{"formula": "NiRuSi₄", "sg": "C2/m, monoclinic", "xc": "PBE", "formation energy [eV per atom]": -0.38}
{"formula": "Td-WTe₂", "case": "two-dimensional structure, number of layers: 1", "xc": "PBE+D3(BJ)", "formation energy [eV per atom]": 0.04}
{"formula": "SnGeCSi₉", "sg": "Cm, monoclinic", "xc": "PBE", "remark": "doubtful: it includes the strain energy of another functional's geometry", "formation energy [eV per atom]": 0.23}
{"formula": "Cd2Ag2AsPO8", "sg": "Amm2", "xc": "LDA", "formation energy [eV per atom]": -1.38}